Computed values

With LDA on r2SCAN+rVV10 geometries, we obtain for a slab model of the tetragonal Hf<sub>0.5</sub>Zr<sub>0.5</sub>O<sub>2</sub> (110) surface (P42/nmc, free-standing, 6 cation layers) (Miller indices w.r.t. a = 3.6, b = 3.6, c = 5.2 Å, alternating Hf/Zr planes, 1×(3O→2N) per face, 26 Å² cell) (remark: not checked against measurements; it may have no barrier to the lower form; only metastable) a surface energy (mean of both faces, relative to the crystal and free NH3 and H2O at 0 K) of 5.16 J/m2 and a magnitude of the difference between its faces' vacuum levels of 1.51 eV.